| Crystal | Symmetry | Case | Method | Result | experiment |
|---|---|---|---|---|---|
| NiPt | P2/m | +3% uniaxial deformation along [001], cell otherwise fixed | DFT-PBEsol | calculated band-gap energy 0.0 eV | unstrained Pt0.5Ni0.5 (alloy, disordered fcc, Fm-3m): band gap = 0 eV (a metal, no gap) |
| MoRuCoAl₉ | R3 | - | DFT-PBEsol | volume per atom 14 Å^3/atom | - |